As measured, GaS (P63/mmc) has a formation enthalpy of -209.3 kJ/mol (298 K). With RPA@r²SCAN, we obtain for orthorhombic GaS (gallium(II) sulfide) (No. 42) a formation energy of -0.9 eV per atom.
With r2SCAN meta-GGA, we obtain for InGa3N4 (Pmm2) (remark: doubtful) a mean electronic relative permittivity of 6.154 and a long-wavelength refractive index (mean over directions) of 2.481.
With DFT (PBEsol), we obtain for monoclinic BiLa3S3 (No. 12) a hole mass (harmonic mean over directions) of 0.377 m_e.
Calculations on hexagonal CuLa3Se7Sn (No. 173) (-1.2% equibiaxial strain in (0001)) with DFT (PBEsol) (remark: doubtful) yield a static dielectric constant of 18.
Calculations on rhombohedral Pb3S3Se2Sn2 (No. 160) with r2SCAN meta-GGA (remark: without LO-TO splitting) yield a highest zone-center phonon of 229 cm⁻¹.
Calculations on tetragonal P2Ru2Y (No. 139) with PET-OMat-S (machine-learned potential) yield a volume of 16 Å³ per atom.
With DFT (PBEsol), we obtain for tetragonal AlInN4Sc2 (No. 99) (remark: without LO-TO splitting) a highest zone-center phonon of 722 cm⁻¹.
With SCAN+rVV10, we obtain for tetragonal MgSiTe4Tl2 (No. 121) a volume of 31 Å³ per atom.
With MACE-MPA-0+D3(BJ) (machine-learned potential), we obtain for monoclinic BrI2Mg3P (No. 6) a lowest optical phonon at the zone centre (negative if imaginary) of 23.61 cm⁻¹.
With r2SCAN meta-GGA, we obtain for tetragonal LuMo5 (No. 123) (-0.5% [100] uniaxial strain) a lattice constant c of 10.08 Å, a density of 10.71 g/cm³, a mean distance to the nearest neighbour of 2.745 Å, a shortest distance from Mo to its first shell of neighbours of 2.682 Å, a longest distance from Mo to its first shell of neighbours of 3.184 Å and a mean transverse strain of 0.140 %.
With MS-PBEl, we obtain for trigonal BaBr6CsSb (No. 149) a formation energy of -1.5 eV per atom.
Calculations on cubic CLiY (No. 216) with PET-OMAD-S+D3(BJ) (machine-learned potential) yield a longitudinal speed of sound in a polycrystal of 5.478 km/s, a transverse speed of sound in a polycrystal of 2.457 km/s and an elastic Debye temperature of 338.9 K.
With DFT (PBEsol), we obtain for trigonal C3Nb2Ta3V (No. 156) a phonon-limited resistivity at 300 K of 31 μΩ cm.
Calculations on monoclinic Ag2AlCo3 (No. 12) with PBEsol+SOC yield a magnetic moment of 0.8 μB per atom.
With DFT (PBEsol), we obtain for cubic AuGeSc (No. 216) (+0.8% [111] uniaxial strain) an energy relative to the unstrained cell of 0.566 meV/atom and a uniaxial stress, positive in tension of 1.217 GPa.
With r2SCAN meta-GGA, we obtain for CoAl2 (Cmcm) a calculated band gap of 0.0 eV.
With LAK, we obtain for tetragonal ScZnZr2 (No. 99) (remark: doubtful: it includes the strain energy of another functional's geometry) a formation energy of -0.1 eV per atom.
With PET-OMAD-S (machine-learned potential), we obtain for trigonal N5Nb2Ta2Ti (No. 156) (remark: without LO-TO splitting) a highest zone-center phonon of 615 cm⁻¹.
Calculations on triclinic Cu2S3SeSiSr (No. 1) with rev-vdW-DF2 (remark: doubtful: it includes the strain energy of another functional's geometry) yield a formation energy of -0.9 eV per atom.
With DFT (PBEsol), we obtain for Ta3W2N5 (P-6m2) (remark: without LO-TO splitting) a highest zone-center phonon of 614 cm⁻¹.
With DD-PBE0, we obtain for Sc2InN3 (P-3m1) a calculated band gap of 1.7 eV.
Calculations on trigonal CrF6GeIn (No. 143) (+1.5% [11-20] uniaxial strain) with r²SCAN+rVV10 (remark: doubtful; without LO-TO splitting) yield a highest zone-center phonon of 573 cm⁻¹.
With PBE0@PBE, we obtain for MgHgS2 (P-4m2) (at 4 GPa) a calculated smallest direct gap of 2.997 eV.
Calculations on SrCaAl (P4/nmm) (on the lattice of SrCaZn) with DFT (PBEsol) yield a density of states within about 0.2 eV of the Fermi level of 1.108 states/eV per atom.
With mBJ, we obtain for orthorhombic MgNiO2 (No. 47) (-1.5% [001] uniaxial strain) a magnetic moment of 0.0 μB per atom.
With N12, we obtain for rhombohedral CGaZr2 (No. 160) a formation energy of -0.8 eV per atom.
Calculations on cubic Ca2NF (calcium nitride fluoride) (No. 227) with r2SCAN meta-GGA yield a mean electronic relative permittivity of 4.033, a long-wavelength refractive index (mean over directions) of 2.008 and a birefringence (extraordinary less ordinary index) of 0.000.
Calculations on tetragonal RuZn2Zr (No. 123) with DFT (PBEsol) yield a formation energy of -0.2 eV per atom.
With HSE06 hybrid DFT, we obtain for hexagonal AlCOY (No. 186) a calculated band gap of 2.2 eV.
Calculations on NbAuAl2 (P4/mmm) (+2% biaxial strain in the (100) plane) with HSE06 hybrid DFT yield a lowest optical phonon at the zone centre (negative if imaginary) of 65.40 cm⁻¹.
With PBE0, we obtain for CuBSSe (Cc) a calculated band gap of 3.1 eV.
With DFT (PBEsol), we obtain for rhombohedral CNZr3 (No. 155) (remark: without LO-TO splitting) a highest zone-center phonon of 574 cm⁻¹.